Computed values

Task: estimate the the study of a defect (r2SCAN, against HSE06's band edges, with one trapped carrier's self-interaction removed) result for interstitial F in AgCu2AsS4 (I-42m).
Answer: defect formation energy for a midgap Fermi level, minimized over the allowed atomic chemical potentials 1.44 eV and interstitial formation energy at mid-gap (elemental reference) -1.41 eV

Task: estimate the r2SCAN result for a (11-1)-oriented surface of monoclinic Al2La5 (C2/c) (remark: perhaps lowered by a distortion).
Answer: surface formation energy 0.88 J/m2